Computed values

Within HSE06 on r²SCAN geometries, an O atom (bonded to 3 In and 1 Ga; 2.87 Å from the defect) at an O vacancy (charge 0; the missing O was bonded to 2 In and 2 Ga; nearest metals In at 2.0 Å, In at 2.0 Å, Ga at 2.1 Å, Ga at 2.5 Å and Ga at 3.1 Å) in indium gallium oxide (amorphous, 1 In per 5 Ga) (remark: such values missed their lab check; a learned potential made the glass) is found to have a ¹⁷O quadrupolar coupling constant C_Q of 2.62 MHz.

An O atom (bonded to 4 In at 2.08 to 2.28 Å) in indium zinc oxide (amorphous, 2 In per 1 Zn) (pristine, quenched model 2) was studied in HSE06 on r²SCAN geometries (remark: such values missed their lab check; a learned potential made the glass), where its ¹⁷O quadrupolar coupling constant C_Q equals 3.28 MHz.

Within HSE06 on r²SCAN geometries, an O atom (bonded to 1 In, 1 Ga and 2 Zn; 3.47 Å from the defect) at interstitial H (charge +1; as a hydroxyl; nearest metals Zn at 2.4 Å, Ga at 2.5 Å, Ga at 2.6 Å, In at 2.8 Å and In at 3.0 Å) in amorphous InGaZnO4 of low density (4.75 g/cm³) (remark: such values missed their lab check; a learned potential made the glass; includes a lasting rearrangement of the glass) is found to have a ¹⁷O quadrupolar coupling constant C_Q of -2.48 MHz.

An O atom (bonded to 2 In and 1 Zn at 1.93 to 2.20 Å) in amorphous InGaZnO_x (In/Ga/Zn molar ratio 1/2/1) (pristine, quenched model 1) was studied in r²SCAN with semicore states (remark: such values missed their lab check; a learned potential made the glass), where its ¹⁷O quadrupolar coupling constant C_Q equals 5.59 MHz.

An O atom (bonded to 2 Ga and 1 Zn; 3.53 Å from the defect) at interstitial H (charge +1; as a hydroxyl; nearest metals Ga at 2.5 Å, Zn at 2.6 Å, Zn at 2.6 Å, Zn at 2.7 Å and Zn at 2.7 Å) in amorphous InGaZnO_x (In/Ga/Zn molar ratio 1/3/2) was studied in DFT (r2SCAN) (remark: such values missed their lab check; a learned potential made the glass), where its ¹⁷O quadrupolar coupling constant C_Q equals 4.81 MHz and its EFG tensor asymmetry equals 0.48.

An O atom (bonded to 1 In and 3 Zn at 1.94 to 2.22 Å) in amorphous InGaZnO_x (In/Ga/Zn molar ratio 1/1/4) (pristine, quenched model 1) was studied in r²SCAN with semicore states (remark: such values missed their lab check; a learned potential made the glass), where its ¹⁷O quadrupolar coupling constant C_Q equals 1.90 MHz.

An O atom (neighbours Ga at 1.86 Å (which has 4 O), Ga at 2.06 Å (4 O), In at 2.18 Å (6 O), In at 2.33 Å (6 O); 2.35 Å from the defect) at an O vacancy (charge 0; the missing O was bonded to 1 In and 2 Ga; nearest metals Ga at 1.6 Å, In at 1.7 Å, Ga at 2.4 Å, Zn at 2.6 Å and In at 3.4 Å) in amorphous InGaZnO_x (In/Ga/Zn molar ratio 3/1/1) was studied in LAK on r²SCAN geometries (remark: such values missed their lab check; a learned potential made the glass), where its ¹⁷O quadrupolar coupling constant C_Q equals -2.07 MHz and its EFG tensor asymmetry equals 0.57.

Within HSE06 on r²SCAN geometries, an O atom (bonded to 1 Ga and 3 Zn; 3.02 Å from the defect) at an O vacancy (charge +2; the missing O was bonded to 2 Ga and 2 Zn; nearest metals Zn at 2.4 Å, Ga at 2.4 Å, Zn at 2.5 Å, Ga at 3.0 Å and Zn at 3.1 Å) in amorphous InGaZnO_x (In/Ga/Zn molar ratio 1/3/6) (remark: such values missed their lab check; a learned potential made the glass) is found to have a ¹⁷O quadrupolar coupling constant C_Q of -3.12 MHz.

An O atom (bonded to 2 In and 2 Zn; to 2 In and 1 Zn without the defect; 2.86 Å from the defect) at interstitial H (charge -1; as H on metal; nearest metals In at 2.0 Å, In at 2.0 Å, Zn at 2.8 Å, In at 2.9 Å and In at 3.8 Å) in indium zinc oxide (amorphous, 1 In per 1 Zn) was studied in DFT (r2SCAN) (remark: such values missed their lab check; a learned potential made the glass; usually not the lowest form at this charge), where its ¹⁷O quadrupolar coupling constant C_Q equals 3.54 MHz and its EFG tensor asymmetry equals 0.75.

An O atom (bonded to 3 In; 2.90 Å from the defect) at interstitial H (charge -1; as H on metal; nearest metals In at 1.7 Å, Ga at 2.9 Å, In at 3.0 Å, In at 3.4 Å and In at 3.4 Å) in amorphous In-Ga-Zn oxide (In:Ga:Zn = 3:1:2) was studied in LAK on r²SCAN geometries (remark: such values missed their lab check; a learned potential made the glass; usually not the lowest form at this charge), where its ¹⁷O quadrupolar coupling constant C_Q equals 3.60 MHz.

Within DFT (r2SCAN), an O atom (of a hydroxyl; neighbours In at 2.08 Å (which has 6 O), In at 2.20 Å (5 O); H at 0.971 Å; 0.97 Å from the defect) at interstitial H (charge +1; as a hydroxyl; nearest metals Ga at 2.4 Å, Zn at 2.5 Å, In at 2.5 Å, Zn at 2.7 Å and In at 2.7 Å) in amorphous InGaZnO_x (In/Ga/Zn molar ratio 4/2/3) (remark: such values missed their lab check; a learned potential made the glass; the sign means little, as η is near 1) is found to have a ¹⁷O quadrupolar coupling constant C_Q of 6.67 MHz and an EFG tensor asymmetry of 0.89.

Within DFT (r2SCAN), an O atom (bonded to 2 In, 1 Ga and 1 Zn at 2.00 to 2.32 Å) in amorphous InGaZnO_x (In/Ga/Zn molar ratio 2/3/1) (pristine, quenched model 2) (remark: such values missed their lab check; a learned potential made the glass) is found to have a ¹⁷O quadrupolar coupling constant C_Q of -2.93 MHz and an EFG tensor asymmetry of 0.24.